triclinic Ca1 Ge1 O5 Zr1 (No. 2), neutral oxygen vacancy by r2SCAN -> change of the net moment by a vacancy 0.00 μB
Ag2InGaTe4 (I-4), neutral Te vacancy by r2SCAN+rVV10 -> change of the net moment by a vacancy 0.00 μB
AgMg2InSe4 (Cm), neutral Se vacancy by r2SCAN -> change of the net moment by a vacancy 0.00 μB
Pd3Ag2S (P4132), neutral S vacancy by r2SCAN -> change of the net moment by a vacancy 0.00 μB
trigonal Cr1 O6 Sb1 Th1 (No. 163), neutral oxygen vacancy by r2SCAN+U -> change of the net moment by a vacancy 0.00 μB